Computed values

Br on the O site (Br_O) (site 4 of 5) in alpha-SrSiO3 (1 out of 18) was studied in HSE, where its theoretical largest eigenvalue gap in the neighborhood of the Fermi level equals 3.322 eV, its theoretical E_LUMO − E_HOMO equals 1.937 eV, its total spin moment ms of the cell equals 1 μB and its maximum site-projected spin moment equals 0.124 μB.